DFT results

| Crystal | Space group | System | Method | Remark | Impurity–vacancy binding energy (positive if attractive) [eV] |
|---|---|---|---|---|---|
| TiN | Fm-3m | Be migration by the vacancy mechanism, on Ti's site, paired with a vacancy of Ti | PBEsol on r²SCAN geometries | not checked against measurements | 0.09 |
| W2C | P-31m | Li migration by the vacancy mechanism, on W's site, paired with a vacancy of W | optB86b-vdW on r²SCAN geometries | not checked against measurements | 0.16 |
| zirconium monocarbide (ZrC) | #225 | zinc diffusion via vacancies, substitutional on the Zr site, paired with V_Zr | DFT-r2SCAN | not checked against measurements | 2.90 |
| cobalt disilicide (CoSi2) | #225 | palladium diffusion via vacancies, initial configuration Pd on Si site plus V(Si), ground-state pair has Pd shifted to the Co site | DFT-r2SCAN | not checked against measurements; a structure wasn't relaxed in its final electronic state; the host rearranges differently round the pair and the lone vacancy | 0.90 |
| Nb4N3 | I4/mmm | Ti migration by the vacancy mechanism, on Nb's site, paired with a vacancy of Nb | PBEsol on r²SCAN geometries | not checked against measurements | 0.00 |
| niobium mononitride (NbN) | #187 | hafnium diffusion via vacancies, substitutional on the Nb site, paired with V_Nb | PBEsol on r²SCAN geometries | not checked against measurements | 0.31 |
| IrAl | #221 | silver diffusion via vacancies, substitutional on the Ir site, paired with V_Ir | RPBE on r²SCAN geometries | not checked against measurements | -0.04 |
| ScAl | #221 | beryllium diffusion via vacancies, substitutional on the Al site, paired with V_Al | DFT-r2SCAN | not checked against measurements | -0.06 |
| OsAl | Pm-3m | Co migration by the vacancy mechanism, on Os's site, paired with a vacancy of Os | optB86b-vdW on r²SCAN geometries | not checked against measurements | 0.06 |
| TaB2 | P6/mmm | Bi migration by the vacancy mechanism, on Ta's site, paired with a vacancy of Ta | PBEsol on r²SCAN geometries | not checked against measurements | 0.34 |
| RuTi | #221 | potassium diffusion via vacancies, substitutional on the Ru site, paired with V_Ru | optB86b-vdW on r²SCAN geometries | not checked against measurements | 0.53 |
| nickel disilicide (NiSi2) | #225 | copper diffusion via vacancies, substitutional on the Ni site, paired with V_Ni | optB86b-vdW on r²SCAN geometries | not checked against measurements | 0.10 |
| Ti2AlC | #194 | rhenium diffusion via vacancies, substitutional on the Al site, paired with V_Al | RPBE on r²SCAN geometries | not checked against measurements | 0.19 |
| niobium trialuminide (NbAl3) | #139 | cobalt diffusion via vacancies, substitutional on the Al site, paired with V_Al | RPBE on r²SCAN geometries | not checked against measurements | -0.10 |
| Mo3Al | Pm-3n | In migration by the vacancy mechanism, on Mo's site, paired with a vacancy of Mo | optB86b-vdW on r²SCAN geometries | not checked against measurements | 1.62 |
| tantalum mononitride (TaN) | #187 | osmium diffusion via vacancies, substitutional on the Ta site, paired with V_Ta | DFT-r2SCAN | not checked against measurements | 1.75 |
| zirconium disilicide (ZrSi2) | #63 | tantalum diffusion via vacancies, on Zr's site, paired with a Zr vacancy, axes c < a < b | RPBE on r²SCAN geometries | not checked against measurements | 0.27 |
| iridium dioxide (IrO2) | #136 | indium diffusion via vacancies, substitutional on the Ir site, paired with V_Ir | PBEsol on r²SCAN geometries | not checked against measurements | 0.02 |
| Ta2C | P-3m1 | Cd migration by the vacancy mechanism, on Ta's site, paired with a vacancy of Ta | RPBE on r²SCAN geometries | not checked against measurements | 1.15 |
| rhodium aluminide (RhAl) | #221 | platinum diffusion via vacancies, substitutional on the Rh site, paired with V_Rh | DFT-r2SCAN | not checked against measurements | 0.32 |
| Ru2Al3 | #139 | silver diffusion via vacancies, substitutional on the Ru site, paired with V_Ru | optB86b-vdW on r²SCAN geometries | not checked against measurements | 0.25 |
| Ti2AlN | #194 | scandium diffusion via vacancies, substitutional on the Al site, paired with V_Al | RPBE on r²SCAN geometries | not checked against measurements | -0.01 |
| molybdenum monocarbide (MoC) | #187 | cadmium diffusion via vacancies, substitutional on the Mo site, paired with V_Mo | optB86b-vdW on r²SCAN geometries | not checked against measurements | 0.92 |
| diniobium nitride (Nb2N) | #162 | zinc diffusion via vacancies, substitutional on the Nb site, paired with V_Nb | DFT-r2SCAN | not checked against measurements | 0.14 |
| ruthenium aluminide (RuAl) | #221 | iridium diffusion via vacancies, substitutional on the Al site, paired with V_Al | optB86b-vdW on r²SCAN geometries | not checked against measurements; the vacancy wasn't relaxed in its final electronic state; in the lowest pair an atom of Ru has filled the Al vacancy and left its own site empty | 0.99 |
| hafnium diboride (HfB2) | #191 | platinum diffusion via vacancies, substitutional on the Hf site, paired with V_Hf | RPBE on r²SCAN geometries | not checked against measurements; may not be converged with the cell's size | 0.47 |
| zirconium mononitride (ZrN) | #225 | hafnium diffusion via vacancies, substitutional on the Zr site, paired with V_Zr | optB86b-vdW on r²SCAN geometries | not checked against measurements | 0.05 |
| rhodium silicide (RhSi) | #62 | iridium diffusion via vacancies, initial Ir substitution on the Si sublattice with an Si vacancy, most stable pair places Ir on a Rh site, setting b < a < c | RPBE on r²SCAN geometries | not checked against measurements; may not be converged with the cell's size; the host rearranges differently round the pair and the lone vacancy | 0.65 |
| MoN | Pnma | Na migration by the vacancy mechanism, on Mo's site, paired with a vacancy of Mo, axes b < c < a | PBEsol on r²SCAN geometries | not checked against measurements; the perfect host can distort, which makes this less sure; a structure wasn't relaxed in its final electronic state | 0.09 |
| Ta2AlC | #194 | lithium diffusion via vacancies, substitutional on the Al site, paired with V_Al | optB86b-vdW on r²SCAN geometries | not checked against measurements | -0.14 |
| vanadium mononitride (VN) | #187 | lithium diffusion via vacancies, on the V sublattice, in a pair with one V vacancy | optB86b-vdW on r²SCAN geometries | not checked against measurements; a structure wasn't relaxed in its final electronic state | 0.42 |
| titanium monosilicide (TiSi) | #62 | cobalt diffusion via vacancies, substituting for Si, with an Si vacancy partner, cell setting b < c < a | RPBE on r²SCAN geometries | not checked against measurements | 0.27 |